Crystal & Space group & Theory & Remark & Hole effective mass m$_h$* harmonically averaged over directions [m_e] \\
\hline
rhombohedral Li$_2$YO$_6$I & R$\bar{3}$ & hybrid DFT (HSE06) & doubtful & 2.802 \\